Computed values

Within GGA-PBEsol, the (001) surface of ZrSi2 [Cmcm] (7.3 Å film) is found to have an average nearest-neighbor distance ⟨dNN⟩ of 2.512 Å, a slab thickness d between the centres of the outermost atoms of 5.699 Å and a smallest interatomic separation of 2.384 Å.

The (10-10) face of Ga2InTl3C3 [P-62m] (21.4 Å slab) was studied in GGA-PBEsol, where its average nearest-neighbor distance ⟨dNN⟩ equals 2.361 Å, its slab thickness d between the centres of the outermost atoms equals 21.45 Å and its smallest interatomic separation equals 1.921 Å.

Within GGA-PBEsol, the (100) surface of TiGaSb [Fdd2] (6.6 Å film) is found to have an average nearest-neighbor distance ⟨dNN⟩ of 2.667 Å, a slab thickness d between the centres of the outermost atoms of 5.611 Å and a smallest interatomic separation of 2.601 Å.

Within GGA-PBE, the (001) face of FeB-type TiSi [Pnma] (7.5 Å slab) is found to have an average nearest-neighbor distance ⟨dNN⟩ of 2.461 Å, a slab thickness d between the centres of the outermost atoms of 6.627 Å and a smallest interatomic separation of 2.371 Å.

The (10-10) face of K3BrI2 [P-3m1] (12.9 Å slab) was studied in GGA-PBE, where its average nearest-neighbor distance ⟨dNN⟩ equals 3.329 Å, its slab thickness d between the centres of the outermost atoms equals 11.57 Å and its smallest interatomic separation equals 3.103 Å.

Within GGA-PBE, the (110) surface of CoNi4Al5 [P4/m] (18.3 Å film) is found to have an average nearest-neighbor distance ⟨dNN⟩ of 2.464 Å, a slab thickness d between the centres of the outermost atoms of 17.20 Å and a smallest interatomic separation of 2.381 Å.

Within GGA-PBE, the (11-20) surface of WC-type MoN [P-6m2] (7.2 Å film) is found to have an average nearest-neighbor distance ⟨dNN⟩ of 2.120 Å, a slab thickness d between the centres of the outermost atoms of 5.611 Å and a smallest interatomic separation of 2.067 Å.

The (100) face of SnNiTl2Te4 [I-42m] (4.2 Å slab) was studied in GGA-PBEsol, where its average nearest-neighbor distance ⟨dNN⟩ equals 2.745 Å, its slab thickness d between the centres of the outermost atoms equals 2.836 Å and its smallest interatomic separation equals 2.546 Å.

The (100) face of NiRuZrSi2 [I-4m2] (7.7 Å slab) was studied in GGA-PBE, where its average nearest-neighbor distance ⟨dNN⟩ equals 2.413 Å, its slab thickness d between the centres of the outermost atoms equals 6.043 Å and its smallest interatomic separation equals 2.256 Å.

Within PBE+D3(BJ), an ultrathin sheet of InPN2 [P3m1] (2-layer-thick film) is found to have an average nearest-neighbor distance ⟨dNN⟩ of 1.812 Å, a thickness between the outermost atoms of 10.92 Å and a mean interlayer spacing ⟨d⟩ of 7.186 Å.

The (10-10) surface of MnBi [P63/mmc] (3.7 Å film) was studied in GGA-PBEsol, where its average nearest-neighbor distance ⟨dNN⟩ equals 2.751 Å, its slab thickness d between the centres of the outermost atoms equals 2.135 Å and its smallest interatomic separation equals 2.751 Å.

The (11-20) surface of NiAs-type ZrTe [P63/mmc] (5.6 Å film) was studied in GGA-PBE, where its average nearest-neighbor distance ⟨dNN⟩ equals 2.847 Å, its slab thickness d between the centres of the outermost atoms equals 4.218 Å and its smallest interatomic separation equals 2.776 Å.

Within GGA-PBE, the (100) surface of Cu2Sb-type MnAlGe [P4/nmm] (5.8 Å film) is found to have an average nearest-neighbor distance ⟨dNN⟩ of 2.518 Å, a slab thickness d between the centres of the outermost atoms of 4.250 Å and a smallest interatomic separation of 2.473 Å.

An ultrathin sheet of 1T-HfSe2 [P-3m1] (number of layers: 1) was studied in PBE+D3(BJ), where its average nearest-neighbor distance ⟨dNN⟩ equals 2.672 Å, its thickness between the outermost atoms equals 3.161 Å and its a equals 3.732 Å.

Within GGA-PBEsol, the (100) face of ε-InAu3 (4.7 Å slab) is found to have an average nearest-neighbor distance ⟨dNN⟩ of 2.903 Å, a slab thickness d between the centres of the outermost atoms of 2.576 Å and a smallest interatomic separation of 2.867 Å.

The (110) face of β-HgS [F-43m] (16.6 Å slab) was studied in GGA-PBEsol, where its average nearest-neighbor distance ⟨dNN⟩ equals 2.506 Å, its slab thickness d between the centres of the outermost atoms equals 14.94 Å and its smallest interatomic separation equals 2.477 Å.

The (110) face of NaCl-type RbBr (7.3 Å slab) was studied in GGA-PBEsol, where its average nearest-neighbor distance ⟨dNN⟩ equals 3.368 Å, its slab thickness d between the centres of the outermost atoms equals 4.743 Å and its smallest interatomic separation equals 3.349 Å.

Within r²SCAN, the (100) face of ordered In0.8Ga0.2Sb [I-4m2] (9.3 Å slab) is found to have an average nearest-neighbor distance ⟨dNN⟩ of 2.776 Å, a slab thickness d between the centres of the outermost atoms of 7.644 Å and a smallest interatomic separation of 2.644 Å.

Within PBE+D3(BJ), an ultrathin sheet of Td-WTe2 (number of layers: 1) is found to have an average nearest-neighbor distance ⟨dNN⟩ of 2.742 Å, a thickness between the outermost atoms of 4.178 Å, an a of 3.443 Å and a length of lattice vector b of 6.266 Å.

The (100) face of PbSbO2Br [I4mm] (5.9 Å slab) was studied in GGA-PBE, where its average nearest-neighbor distance ⟨dNN⟩ equals 2.368 Å, its slab thickness d between the centres of the outermost atoms equals 4.227 Å and its smallest interatomic separation equals 2.004 Å.

The (11-20) face of InScO3 [R3c] (8.1 Å slab) was studied in GGA-PBEsol, where its average nearest-neighbor distance ⟨dNN⟩ equals 2.042 Å, its slab thickness d between the centres of the outermost atoms equals 7.303 Å and its smallest interatomic separation equals 1.908 Å.

The (11-20) face of beta-MoSi2 (8.4 Å slab) was studied in r²SCAN, where its average nearest-neighbor distance ⟨dNN⟩ equals 2.516 Å, its slab thickness d between the centres of the outermost atoms equals 6.859 Å and its smallest interatomic separation equals 2.475 Å.

Within GGA-PBEsol, an ultrathin sheet of ordered Hf0.5Zr0.5VS1.5Se2.5 is found to have an average nearest-neighbor distance ⟨dNN⟩ of 2.472 Å, a thickness between the outermost atoms of 3.300 Å, an a of 3.453 Å, a length of lattice vector b of 12.00 Å, an average distance between Hf and its 6 nearest neighbours of 2.567 Å and an average distance between Zr and its 6 nearest neighbours of 2.571 Å.

An ultrathin sheet of BiSbI6 [R3] (2-layer-thick film) was studied in PBE+D3(BJ), where its average nearest-neighbor distance ⟨dNN⟩ equals 3.044 Å, its thickness between the outermost atoms equals 10.49 Å and its mean interlayer spacing ⟨d⟩ equals 6.890 Å.

The (0001) face of W4Nb [R-3m] (9.3 Å slab) was studied in GGA-PBE, where its average nearest-neighbor distance ⟨dNN⟩ equals 2.621 Å, its slab thickness d between the centres of the outermost atoms equals 7.777 Å and its smallest interatomic separation equals 2.524 Å.

Within GGA-PBE, the (11-20) face of WC-type NbN [P-6m2] (8.9 Å slab) is found to have an average nearest-neighbor distance ⟨dNN⟩ of 2.155 Å, a slab thickness d between the centres of the outermost atoms of 7.205 Å and a smallest interatomic separation of 2.053 Å.

The (100) face of ordered Hf0.5Ti0.5GeSi [C2] (8.7 Å slab) was studied in GGA-PBEsol, where its average nearest-neighbor distance ⟨dNN⟩ equals 2.567 Å, its slab thickness d between the centres of the outermost atoms equals 6.714 Å and its smallest interatomic separation equals 2.427 Å.

Within r²SCAN, the (0001) surface of Zr3C2 [R-3c] (5.4 Å film) is found to have an average nearest-neighbor distance ⟨dNN⟩ of 2.030 Å, a slab thickness d between the centres of the outermost atoms of 2.615 Å and a smallest interatomic separation of 1.485 Å.

The (10-10) face of FeNi [R-3m] (5.7 Å slab) was studied in GGA-PBEsol, where its average nearest-neighbor distance ⟨dNN⟩ equals 2.412 Å, its slab thickness d between the centres of the outermost atoms equals 4.832 Å and its smallest interatomic separation equals 2.392 Å.

Within PBE+D3(BJ), an ultrathin sheet of BiSbSe2Te [R3m] (2-layer-thick film) is found to have an average nearest-neighbor distance ⟨dNN⟩ of 2.939 Å, a thickness between the outermost atoms of 16.75 Å and a mean interlayer spacing ⟨d⟩ of 9.686 Å.

The (100) face of ordered Ga0.4Al0.6As [Imm2] (4.1 Å slab) was studied in GGA-PBE, where its average nearest-neighbor distance ⟨dNN⟩ equals 2.419 Å, its slab thickness d between the centres of the outermost atoms equals 2.541 Å and its smallest interatomic separation equals 2.417 Å.

Within GGA-PBEsol, the (100) surface of Zr3Ga2 [P4/mbm] (3.6 Å film) is found to have an average nearest-neighbor distance ⟨dNN⟩ of 2.770 Å, a slab thickness d between the centres of the outermost atoms of 2.143 Å and a smallest interatomic separation of 2.653 Å.